Computed values

| Formula | Case | Functional | Remark | Result |
|---|---|---|---|---|
| interfacial tin impurity on silicon lattice sites, MoSi2(001) on Si(110) | areal density 0.8 × 10¹⁴ cm⁻² | r2SCAN | an idealized interface; this method failed its lab check | Δφ_Bn, doped minus clean interface -0.03 eV |
| TiAl(110)/Cu2ZnSnSe4(100) | - | r2SCAN+rVV10 | - | shortest distance across the interface 2.46 Å; dipole potential step across the interface -0.35 eV |
| Pm-3m TiTc(110) on F-43m GaSb(110) | - | r2SCAN+rVV10 | this method failed a lab check: work of separation | interface separation energy 2.64 J/m2 |
| ZnAl2Te4(100) with an Ag2ZnSnS4(110) overlayer | - | r2SCAN+rVV10 with HSE06 band edges | - | valence band offset of Ag2ZnSnS4 with respect to ZnAl2Te4 0.01 eV; conduction band offset of Ag2ZnSnS4 with respect to ZnAl2Te4 -0.86 eV |
| NiSi contact on Si(001), with interfacial C | - | r2SCAN | - | interfacial energy 1.44 J/m2 |
| B in place of Si at the interface of NiSi(001) on Si(001) | 1.12×10¹⁴ per cm² | r2SCAN | another sort of site lies lower; the contact is strongly strained; an idealized interface; this method failed its lab check | energy of the substitutional solute deep inside the Si region, relative to the primary interface site 0.75 eV; ΔE (substituting for Si in Si atomic layer 7, with respect to the main interfacial site) 0.67 eV; E_rel (substitutional, Si atomic layer 3, main interface site = 0) 0.37 eV; site energy when replacing a host atom in the second silicon atomic layer, with the main interface site taken as zero 0.21 eV; energy of an interstitial at the interface relative to the main interface site -0.17 eV; energy on the substitutional site in the first atomic layer of Si relative to the main interface site 0.00 eV |
| Sc in place of Ni at the interface of NiSi2(001) on Si(001) | 0.84×10¹⁴ per cm² | r2SCAN | another sort of site lies lower; the Fermi level reaches a band edge; an idealized interface; this method failed its lab check | Δφ_Bn, doped minus clean interface -0.16 eV |
| Ag contact on CdSe(000-1) | - | r2SCAN | - | interfacial energy 0.55 J/m2 |
| Sc0.7Er0.3O1.5 deposited on GaN | - | dielectric-dependent PBE0 | a learned potential made the glass; 4f levels left out | calculated forbidden gap width of the dielectric 5.860 eV |
| BaPd(010)/BaSiF6(10-10) interface | - | r2SCAN+rVV10 with HSE06 band edges | this method failed a lab check: a barrier's change between two metals on one substrate | Φ_Bn 1.84 eV; Φ_Bp 8.48 eV |
| AlP(110)/La2Hf2O7(110) | - | r2SCAN+rVV10 | - | interface separation energy 1.18 J/m2; shortest distance across the interface 1.78 Å; dipole potential step across the interface 1.69 eV |
| YB2 contact on β-Ga2O3(010) | - | r2SCAN with HSE06 band edges | this method failed its lab check | Φ_Bn -0.05 eV; Φ_Bp 4.23 eV |
| GaAs0.1875P0.8125/In0.125Ga0.875P on GaP(001) | - | HSE06 with spin–orbit coupling | - | conduction band offset of In0.125Ga0.875P with respect to GaAs0.1875P0.8125 -0.019 eV; valence band offset of GaAs0.1875P0.8125 with respect to In0.125Ga0.875P 0.083 eV; calculated E_g(GaAs0.1875P0.8125) 2.042 eV; calculated E_g(In0.125Ga0.875P) 2.106 eV |
| PtI4 homobilayer | - | r2SCAN+rVV10 | this method failed a lab check: normal stiffness | normal stiffness per unit area 39.0 GPa/nm |
| zinc-blende BN(100)/CsCuO(100) | - | r2SCAN+rVV10 | - | interface separation energy 1.36 J/m2; shortest distance across the interface 1.45 Å; dipole potential step across the interface 3.09 eV |
| ThGe(100)/Nb3Si2(100) | - | r2SCAN+rVV10 | - | interface separation energy 2.69 J/m2; shortest distance across the interface 2.46 Å; work function of ThGe minus that of Nb3Si2 0.53 eV |
| Im-3m Ra(100) on R-3m BaTiF6(10-10) | - | r2SCAN+rVV10 with HSE06 band edges | this method failed a lab check: a barrier's change between two metals on one substrate | Φ_Bn 0.30 eV; Φ_Bp 6.34 eV |
| Al(111) on top of TeO2(101) | - | r2SCAN+rVV10 | the interface didn't stay intact; this method failed its lab check | work of interfacial separation per unit area 2.34 J/m2; W_ad (capped at 2γ_metal) 2.06 J/m2; contact angle 0 deg |
| Co2Si contact on SiGe(001) | - | r2SCAN | - | interfacial energy 0.99 J/m2 |
| Si0.9Zr0.1O1.22N0.52 deposited on GaN | - | dielectric-dependent PBE0 | a learned potential made the glass | calculated forbidden gap width of the dielectric 6.693 eV |
| TaSn2 contact on 4H-SiC(000-1) | - | r2SCAN with HSE06 band edges | this method failed its lab check | Φ_Bn 1.68 eV; Φ_Bp 1.45 eV |
| InGaAs (87.5% In)/InAlP (81.25% In) heterojunction on InP(110) | - | HSE06 with spin–orbit coupling | - | conduction band offset of In0.8125Al0.1875P with respect to In0.875Ga0.125As 0.561 eV; valence band offset of In0.875Ga0.125As with respect to In0.8125Al0.1875P 0.643 eV; calculated E_g(In0.875Ga0.125As) 0.410 eV; calculated E_g(In0.8125Al0.1875P) 1.614 eV |
| Fd-3m PrMg2(100) on I4/mmm BaO2(001) | - | r2SCAN+rVV10 | this method failed a lab check: work of separation | interface separation energy 5.38 J/m2 |
| YRh2(110)/TiCoSb(110) interface | - | r2SCAN+rVV10 with HSE06 band edges | this method failed a lab check: a barrier's change between two metals on one substrate | Φ_Bn 0.72 eV; Φ_Bp 0.68 eV |